We ran a dielectric-dependent hybrid + spin-orbit coupling on a NaTaxSb1−xO3 (x = 0.25)/PbSnO3 heterostructure on a (001) GdScO3 substrate (remark: this method failed a lab check: barrier for electrons) and found that its conduction band discontinuity ΔEc (positive if higher in PbSnO3) is 0.425 eV.
We ran HSE06 + spin-orbit coupling on an In0.1875Ga0.8125As0.5625P0.4375/In0.3125Ga0.6875As0.4375P0.5625 heterostructure on a (001) GaAs substrate and found that its conduction band discontinuity ΔEc (positive if higher in In0.3125Ga0.6875As0.4375P0.5625) is -0.0298 eV, its valence band discontinuity ΔEv (positive if higher in In0.1875Ga0.8125As0.5625P0.4375) is 0.0490 eV, its calculated energy gap of In0.1875Ga0.8125As0.5625P0.4375 is 1.52 eV and its calculated energy gap of In0.3125Ga0.6875As0.4375P0.5625 is 1.54 eV.
When an In0.6875Ga0.3125As0.5625P0.4375/InxAl1−xAs (x = 0.6875) heterostructure on a (001) InP substrate is calculated with HSE06 + spin-orbit coupling, the conduction band discontinuity ΔEc (positive if higher in In0.6875Al0.3125As) is 0.165 eV, the valence band discontinuity ΔEv (positive if higher in In0.6875Ga0.3125As0.5625P0.4375) is -0.0466 eV, the calculated energy gap of In0.6875Ga0.3125As0.5625P0.4375 is 0.884 eV and the calculated energy gap of In0.6875Al0.3125As is 1.00 eV.
When CaSnO3/AgNbO3 on NdScO3(001) is calculated with a dielectric-dependent hybrid + spin-orbit coupling (remark: this method failed a lab check: barrier for electrons), the conduction band discontinuity ΔEc (positive if higher in AgNbO3) is -0.966 eV.
We ran HSE06 + spin-orbit coupling on an InxGa1−xAs (x = 0.625)/AlAs1−xSbx (x = 0.25) heterostructure on a (001) InP substrate and found that its conduction band discontinuity ΔEc (positive if higher in AlAs0.75Sb0.25) is 0.780 eV, its valence band discontinuity ΔEv (positive if higher in In0.625Ga0.375As) is 0.184 eV, its calculated energy gap of In0.625Ga0.375As is 0.536 eV and its calculated energy gap of AlAs0.75Sb0.25 is 1.50 eV.
When a Si1−xGex (x = 0.5)/Si heterostructure on a (001) Si substrate is calculated with HSE06 + spin-orbit coupling, the conduction band discontinuity ΔEc (positive if higher in Si) is -0.180 eV, the valence band discontinuity ΔEv (positive if higher in Si0.5Ge0.5) is 0.522 eV, the calculated energy gap of Si0.5Ge0.5 is 0.781 eV and the calculated energy gap of Si is 1.12 eV. Experiment gives the interface of Si with Si0.5Ge0.5 a conduction band offset of 30 meV (Si0.5Ge0.5's edge is the higher, film, strained, on unstrained Si (y = 0), error 60 meV, in situ x-ray photoemission) and a valence band offset of 240 meV, or 0.24 eV (Si0.5Ge0.5's edge is the higher, film, strained, on Si0.75Ge0.25 buffer, error 60 meV, in situ x-ray photoemission).
We ran HSE06 + spin-orbit coupling on a Si1−xGex (x = 0.09375)/Si0.625Ge0.28125Sn0.09375 heterostructure on a (001) Si0.75Ge0.25 substrate and found that its conduction band discontinuity ΔEc (positive if higher in Si0.625Ge0.28125Sn0.09375) is 0.156 eV, its valence band discontinuity ΔEv (positive if higher in Si0.90625Ge0.09375) is -0.430 eV, its calculated energy gap of Si0.90625Ge0.09375 is 0.986 eV and its calculated energy gap of Si0.625Ge0.28125Sn0.09375 is 0.712 eV.
We ran HSE06 + spin-orbit coupling on an InxGa1−xAs (x = 0.875)/In0.25Al0.75As0.875Sb0.125 heterostructure on a (001) In0.375Al0.625As substrate and found that its conduction band discontinuity ΔEc (positive if higher in In0.25Al0.75As0.875Sb0.125) is 1.00 eV, its valence band discontinuity ΔEv (positive if higher in In0.875Ga0.125As) is 0.360 eV, its calculated energy gap of In0.875Ga0.125As is 0.376 eV and its calculated energy gap of In0.25Al0.75As0.875Sb0.125 is 1.74 eV.